DFT results

diamond (carbon), Mg_C-N_C, charge 0, spin 1/2, about Cs symmetry, nucleus: C with 4 C at 1.49 to 1.56 Å and 1 Mg at 2.53 Å, 1.49 Å from the atom with the most spin, mean of 2 alike | PBEsol on HSE06 geometries (remark: not a gapped ground state in this method) | isotropic ¹³C hyperfine coupling a: -9.63 MHz | axial ¹³C hyperfine coupling b (A∥ = a + 2b): 1.93 MHz | net spin on the atom (in its Voronoi cell): 0.011 electrons